Computed values

LiNiMn3F12 (Fdd2)
functional: r2SCAN+U
remark: the magnetic order is undecided
net magnetization: 0.8 Bohr magnetons per atom

BaTi<sub>2</sub>As<sub>2</sub>O (#123)
functional: r2SCAN
net magnetization: 0.0 Bohr magnetons per atom

Pd3Se5Cl (P31m)
functional: r2SCAN+rVV10
net magnetization: 0.0 Bohr magnetons per atom

Y2Os3Ir (P63/mmc)
functional: PBE
net magnetization: 0.0 Bohr magnetons per atom

Mg(O2)2 (P42212)
functional: r2SCAN
net magnetization: 0.0 Bohr magnetons per atom

NbCoAs (#62)
functional: PBE
net magnetization: 0.0 Bohr magnetons per atom

GdCoZnGa<sub>3</sub> (#63)
functional: r2SCAN+rVV10
net magnetization: 0.0 Bohr magnetons per atom

ordered In<sub>0.25</sub>Ga<sub>0.75</sub> (#26)
functional: r2SCAN
net magnetization: 0.0 Bohr magnetons per atom

Rb<sub>2</sub>MgHfS<sub>4</sub> (#5)
functional: HSEsol
net magnetization: 0.0 Bohr magnetons per atom

Sr<sub>2</sub>Nb<sub>2</sub>O<sub>7</sub> (#36)
functional: r2SCAN
net magnetization: 0.0 Bohr magnetons per atom

Sr<sub>2</sub>Mn<sub>3</sub>As<sub>2</sub>O<sub>2</sub> (#139)
functional: r2SCAN+rVV10
net magnetization: 0.0 Bohr magnetons per atom

Li<sub>2</sub>AuO<sub>2</sub> (#139)
functional: r2SCAN
net magnetization: 0.0 Bohr magnetons per atom

K2MnAsF (P4/nmm)
functional: r2SCAN
net magnetization: 0.0 Bohr magnetons per atom

ThTi2N4 (R-3m)
functional: r2SCAN
net magnetization: 0.0 Bohr magnetons per atom

Fe7As (C2/m)
functional: r2SCAN
net magnetization: 2.3 Bohr magnetons per atom

SbAsO4 (C2/c)
functional: r2SCAN+D4
net magnetization: 0.0 Bohr magnetons per atom

YbMgSn (#62)
functional: r2SCAN
net magnetization: 0.0 Bohr magnetons per atom

Sr<sub>2</sub>FeN<sub>2</sub> (#139)
functional: r2SCAN
net magnetization: 0.8 Bohr magnetons per atom

Rb3EuO3 (C2/m)
functional: r2SCAN
remark: the magnetic order is undecided
net magnetization: 0.9 Bohr magnetons per atom

LiMnF<sub>3</sub> (#182)
functional: r2SCAN+U
net magnetization: 0.0 Bohr magnetons per atom

TiV<sub>2</sub>Cl<sub>6</sub> (#163)
functional: r2SCAN+U+rVV10
net magnetization: 0.0 Bohr magnetons per atom

AgAuBr<sub>4</sub> (#140)
functional: rev-vdW-DF2
net magnetization: 0.0 Bohr magnetons per atom

1T-Gd<sub>2</sub>CBr<sub>2</sub>
functional: r2SCAN+rVV10
net magnetization: 2.8 Bohr magnetons per atom

Ag<sub>2</sub>PaF<sub>7</sub> (#15)
functional: r2SCAN+rVV10
net magnetization: 0.0 Bohr magnetons per atom

LaI (#166)
functional: r2SCAN
net magnetization: 0.5 Bohr magnetons per atom

Ca<sub>4</sub>Fe<sub>3</sub>TaO<sub>12</sub> (#2)
functional: r2SCAN+U
net magnetization: 0.7 Bohr magnetons per atom

RuO2 (P42/mnm)
functional: PBE
net magnetization: 0.0 Bohr magnetons per atom

Na2ZnGeO4 (Pc)
functional: PBE
net magnetization: 0.0 Bohr magnetons per atom

K<sub>3</sub>Nb<sub>3</sub>V<sub>2</sub>O<sub>14</sub> (#164)
functional: r2SCAN+rVV10
net magnetization: 0.0 Bohr magnetons per atom

SbSeBr (Pnma)
functional: HSEsol
net magnetization: 0.0 Bohr magnetons per atom

Rb<sub>2</sub>LuBr<sub>4</sub>Cl (#63)
functional: PBE
net magnetization: 0.0 Bohr magnetons per atom

Lu<sub>5</sub>Fe<sub>2</sub>O<sub>12</sub> (#5)
functional: r2SCAN+U
net magnetization: 0.4 Bohr magnetons per atom